HSE06 on r²SCAN+rVV10 geometries predicts that monoclinic (P21/c) ZrO2 with Al on 3.12% of the cation sites, Ga on 3.12% of the cation sites and compensating vacancies on 1.56% of the O sites (stress-free, one quasi-random Zr30AlGaO63 cell) (remark: not checked against measurements) has a calculated VBM–CBM gap (counting any defect levels) of 5.18 eV.
HSE06 on r²SCAN+rVV10 geometries predicts that zincblende Al₀.₆₇Sc₀.₃₃N with 4.17% of the cations replaced by Ti and 4.17% of the anions by C (stress-free, one quasi-random Al30Sc16Ti2C2N46 cell) (remark: this method missed its lab check) has a calculated VBM–CBM gap (counting any defect levels) of 3.37 eV.
r2SCAN predicts that vacancy-compensated Dy-doped HfO₂ (monoclinic, P21/c) with 18.8% Dy on cation sites and 4.69% vacancies on O sites (stress-free, one quasi-random Hf26Dy6O61 cell) (remark: not checked against measurements; 4f levels left out) has a calculated VBM–CBM gap (counting any defect levels) of 4.33 eV.
HSE06 gives Al₀.₆₇Sc₀.₃₃N (wurtzite), Ca content 8.33% and Si content 8.33% of cation sites (stress-free, one quasi-random Al24Sc16Si4Ca4N48 cell) (remark: this method missed its lab check) a calculated VBM–CBM gap (counting any defect levels) of 3.49 eV.
DD-PBE0 on r²SCAN+rVV10 geometries gives a rutile cell of 16 TiO₂ formula units with 2 Ti replaced with B and 1 O atom removed (lowest arrangement found, stress-free, space group P1) (remark: not checked against measurements) a calculated VBM–CBM gap of 3.50 eV.
r2SCAN predicts that vacancy-compensated Sc-doped Hf₀.₅Zr₀.₅O₂ (monoclinic, P21/c) with 6.25% Sc on cation sites and 1.56% vacancies on O sites (clamped to the polar phase's (001) plane at -2% biaxial strain, in its own lowest orientation, one quasi-random Hf15Zr15Sc2O63 cell) (remark: not checked against measurements) has a calculated VBM–CBM gap (counting any defect levels) of 4.09 eV.
HSE06 on r²SCAN+rVV10 geometries predicts that monoclinic (P21/c) Hf0.5Zr0.5O2 with La on 6.25% of the cation sites, Y on 6.25% of the cation sites and compensating vacancies on 3.12% of the O sites (stress-free, one quasi-random Hf14Zr14La2Y2O62 cell) (remark: not checked against measurements) has a calculated VBM–CBM gap (counting any defect levels) of 4.95 eV.
LDA gives Ti-doped t-Hf₀.₅Zr₀.₅O₂ (P42/nmc, 12.5% Ti on cation sites) (stress-free, one quasi-random Hf14Zr14Ti4O64 cell) (remark: not checked against measurements; the tetragonal cell is distorted, and is tetragonal only on average) a calculated VBM–CBM gap (counting any defect levels) of 3.10 eV.
HSE06 on r²SCAN+rVV10 geometries gives rock salt GaN with Ca on 33.3% of the cation sites and Ta on 16.7% of the cation sites (stress-free, one quasi-random Ga24Ca16Ta8N48 cell) (remark: this method missed its lab check) a calculated VBM–CBM gap (counting any defect levels) of 2.61 eV.
r2SCAN gives Mg-doped tetragonal (P42/nmc) HfO₂ with Mg on 3.12% of cation sites and compensating vacancies on 1.56% of O sites (clamped to the polar phase's (111) plane at -2% biaxial strain, in its own lowest orientation, one quasi-random Hf31MgO63 cell) (remark: not checked against measurements; the tetragonal cell is distorted, and is tetragonal only on average) a calculated VBM–CBM gap (counting any defect levels) of 4.85 eV.
HSE06 on r²SCAN+rVV10 geometries gives Al-doped tetragonal (P42/nmc) ZrO₂ with Al on 6.25% of cation sites and compensating vacancies on 1.56% of O sites (clamped to the polar phase's (001) plane at +1% biaxial strain, in its own lowest orientation, one quasi-random Zr30Al2O63 cell) (remark: not checked against measurements; the tetragonal cell is distorted, and is tetragonal only on average) a calculated VBM–CBM gap (counting any defect levels) of 5.29 eV.
r²SCAN+rVV10 gives AlN (wurtzite), Ca content 16.7% and Hf content 16.7% of cation sites ((0001) film at +2% biaxial strain, one quasi-random Al32Ca8Hf8N48 cell) (remark: the same calculation in HSE06 missed its lab check) a calculated VBM–CBM gap (counting any defect levels) of 2.08 eV.